Calculated properties

Q: What does r2SCAN molecular dynamics give for the recoil ejection of CH3 from the surface of Si(111), with one CH3 on each top Si atom (kick along the outward normal to the group CH3 as a whole, which has 1 C-Si bond to the surface and whose C lies 0.40 Å below the highest atom, 1.15 nm² cell at 0 K, one trajectory after a recoil of 3.687 eV)?
A: The maximum substrate atom displacement at the moment of CH3 escape is 0.27 Å.